First-principles data

- Mo₂Ni₃O₁₁Se in P-1, triclinic: r²SCAN+U shear modulus of elasticity 57 GPa, modulus of elasticity in tension 147 GPa
- Hf₃MgN₄ in Pm-3m, cubic: r2SCAN shear modulus of elasticity 191 GPa, modulus of elasticity in tension 461 GPa